| Crystal | Symmetry | Theory | Remark | E$_{mix}$ (ref. HfS$_2$Cl$_2$ and HfTe$_2$Cl$_2$, both C2/m) [meV per atom] |
|---|---|---|---|---|
| Hf$_2$TeS$_3$Cl$_4$ | #8 | LDA | doubtful: it includes the strain energy of another functional's geometry | -4.604 |